| crystal | system | method | remark | transition level above valence band of β-Ga2O3 (+3/+2) [eV] | transition level above valence band of β-Ga2O3 (+2/+1) [eV] | transition level above valence band of β-Ga2O3 (+1/0) [eV] |
|---|---|---|---|---|---|---|
| W on Ga's site near the interface of amorphous Al2O3 on β-Ga2O3(-201) | 7.0 Å into β-Ga₂O₃ from interface 1 | HISS | one site in one model | 2.25 | 3.41 | 4.61 |